Computed values

Formula  Symmetry  Theory  Result
AuPbBi  P4/nmm  optB86b-vdW  calculated electronic band gap 0.00 eV
InCu3  No. 194  LDA  volume 13.1 Å³/atom
ordered W0.5Mo0.5N2  No. 187  HSE  calculated electronic band gap 1.50 eV
Al3Ir5(103) slab  No. 123  r²SCAN  vacuum work function 4.93 eV